r2SCAN, against HSE06's band edges run on La3SnO6 (R-3, no. 148), O monovacancy (V_O) finished: O vacancy's donor level below the conduction-band bottom = 1.61 eV, defect's deepest level, from the nearer band edge = 1.64 eV, defect's acceptor level, above the valence-band top = 2.01 eV